Computed values

| crystal | space group | case | functional | remark | result |
|---|---|---|---|---|---|
| ordered PbS₀.₅Te₀.₅(112̄0) | R3m, #160 | slab thickness = 8.5 Å | HSE06 hybrid DFT | - | E_surf 0.22 J/m2 |
| V₂ZnO₆ | Amm2, #38 | neutral helium interstitial, 36 atoms per supercell, pure elements as reference | HSE06 hybrid DFT | doubtful: it includes the strain energy of another functional's geometry | formation energy 0.11 eV |
| Ba2SnTeS6 | Pmn21 | - | HSE06 hybrid DFT | doubtful: the result may have an error that comes from the set-up or the analysis | median energy of optical transitions 4.593 eV |
| Tl2ZrBr6 | R-3 | Sc substituting for Zr, 1 in 4 | r²SCAN+rVV10 | - | unit-cell edge length a 7.373 Å; lattice constant c 18.01 Å; average of the 6 shortest interatomic distances from the doping site 2.626 Å; ΔV/V (per-atom volumes) -1.024 % |
| Ga₆AuPd₅Mg₃Ca₃ | P31m, #157 | dopants on mutually distant sites | r²SCAN-L | - | electronic density of states near the Fermi level (within about 0.4 eV) 0.399 states/eV per atom |
| SnSi₅Ge₆ | P2, #3 | - | HSE06 hybrid DFT | - | calculated largest gap near E_F 1.010 eV; calculated occupied-unoccupied gap 1.010 eV |
| NiCo(010) | Pnma, #62 | slab thickness = 7.9 Å | DFT (PBEsol) | - | E_surf 2.45 J/m2 |
| ZrHf₃S₇Se | Pm, #6 | - | r²SCAN+D3(BJ) | - | unit-cell edge length a 6.326 Å; b-axis lattice constant 3.656 Å; lattice constant c 11.85 Å |
| Sn₅Se₄ | P2₁/c, #14 | neutral selenium self-interstitial, supercell of 36 atoms, under tin-rich conditions | rVV10 | doubtful: it includes the strain energy of another functional's geometry | formation energy 1.88 eV |
| Zn₄MgS₄Se(100) | Imm2, #44 | slab thickness = 5.8 Å | HSE06 hybrid DFT | - | calculated electronic band gap 3.13 eV |
| GaTi₂C MAX phase | P6₃/mmc, #194 | - | r²SCAN+rVV10 | - | electronic density of states near the Fermi level (within about 0.4 eV) 0.355 states/eV per atom |
| KGeTe₃(001) | P1̄, #2 | slab thickness = 6.5 Å | r2SCAN meta-GGA | - | conduction band minimum below the vacuum level 3.44 eV |